Computed values

Formula & Symmetry & System & Theory & Remark & Result \\
\hline
InGeTe2 & R-3m & - & LDA & doubtful: it includes the strain energy of another functional's geometry & formation energy -0.18 eV/atom \\
PbSnTe2 & Amm2 & - & optB88-vdW & - & computed widest gap near the Fermi level 0.558 eV; computed gap between filled and empty levels 0.558 eV \\
rhombohedral CaNiSrZn & R3m, #160 & (11$\bar{2}$0) surface plane, d$_{slab}$ = 4.2 Å & HSE06 & - & computed band gap 0.00 eV \\
tetragonal Fe$_2$Se$_2$Tl & I4/mmm, #139 & (1 0 0) surface plane, d$_{slab}$ = 7.2 Å & HSE06 & - & density of states within about 0.2 eV of the Fermi level 0.198 states/eV per atom; spin polarisation near the Fermi level -99.58 %; largest spin moment on one atom 3.269 μB \\